First-principles data

Mo₂W₇ (#164)
functional: PBEsol+DMFT
largest long-lived d-shell local moment in the paramagnetic state: 0.063 μ_B
largest instantaneous d-electron local moment: 1.714 μ_B
mass enhancement m*/m: 1.020

HfVI6 (P-31m)
functional: PET-OMat-S+D3(BJ) (machine-learned potential)
remark: not the ground state
softest optical mode frequency at q = 0 (negative if unstable): 50.98 cm⁻¹

AuCuRb₂Se₂ (#12)
functional: r²SCAN
total (electronic + ionic) dielectric constant: 7.3

MgAl2S4 (P-42m)
functional: PBEsol
one-third of the trace of the high-frequency dielectric tensor: 4.697
directionally averaged long-wavelength refractive index: 2.167
birefringence n_∥ − n_⊥ relative to the optic axis: -0.080

C₄O₆ (#14)
functional: DSH
calculated minimum direct band gap: 7.117 eV

I₃Sc (#148), -1.5% (0001) biaxial strain
functional: rVV10
V/N: 37.0 A^3/atom

Ag₄Al₂CuZn (#65)
functional: r²SCAN
formation energy from the elements: -0.02 eV/atom

kesterite Ag₂S₄SiZn
functional: HSE06
remark: without LO-TO splitting
ω_max(Γ): 504 cm⁻¹

RbTaF3 (Pm-3m), -1.5% biaxial strain in the (001) plane
functional: PET-OMAD-S (machine-learned potential)
V/N: 15.2 A^3/atom

InGaAl2Sb4 (P-4m2)
functional: LDA
remark: without LO-TO splitting
ω_max(Γ): 332 cm⁻¹

BaGa₂Se₂Te₂ (#66)
functional: r²SCAN
m_e*: 0.35 m₀

PtTi₅ (#65)
functional: PBEsol
remark: without LO-TO splitting
ω_max(Γ): 281 cm⁻¹

B₂BeC₂ (#58)
functional: HSE06
ρ_calc: 2.441 g/cm³
mean NN distance: 1.648 Å
unit-cell parameter a: 4.607 Å
lattice parameter b: 6.033 Å
unit-cell parameter c: 2.675 Å
avg. NN distance at the Be site (12 neighbors): 2.156 Å

ordered AlP₀.₈As₀.₂ (#44)
functional: r²SCAN
remark: without LO-TO splitting
ω_max(Γ): 452 cm⁻¹

As₂CdK₃Rb (#160)
functional: r2SCAN+D3(BJ)-ATM
calculated band gap: 0.96 eV

S₅SeSn₃ (#156), -0.75% (0001) biaxial strain
functional: vdW-DF-cx
calculated band gap: 0.77 eV

Cs₂F₆NaZn (#225)
functional: WC
V/N: 16.4 A^3/atom

Pb2ZnSSe2 (Imm2)
functional: PET-MAD-S 1.6 (machine-learned potential)
formation energy from the elements: -0.60 eV/atom

SrB2HfO6 (R-3c), on the lattice of BaB2HfO6
functional: r2SCAN+D3(BJ)
calculated minimum direct band gap: 5.599 eV

zinc-blende SZn, -1% uniaxial strain parallel to [001]
functional: r²SCAN
calculated band gap: 2.68 eV
experimental value: unstrained SZn (β, F-43m): band gap = 3.6 eV (0 K)

Au₄BaCaMg₂Sn₂ (#21)
functional: PBEsol
N(E) within ~0.4 eV of E_F: 0.501 states/eV per atom
modulus of rigidity (Hill average): 17.69 GPa
Hill-averaged Young's modulus: 48.79 GPa
highest Γ-point phonon frequency of the simulation cell: 239.9 cm⁻¹
formation energy referenced to the I4̄m2 phases of BaMgAu₂Sn and CaMgAu₂Sn: 7.111 meV per atom
ν (Hill average): 0.379

KLaPbSeTe₂ (#63)
functional: vdW-DF-cx
remark: doubtful: it includes the strain energy of another functional's geometry
formation energy from the elements: -1.03 eV/atom

Cu₂P₂Zr (#164), constrained to the Cu₂ZrAs₂ lattice
functional: r²SCAN
N(E) within ~0.2 eV of E_F: 0.128 states/eV per atom

AuCsKP (#11), at p = 2 GPa
functional: RS-DDH
calculated band gap: 1.57 eV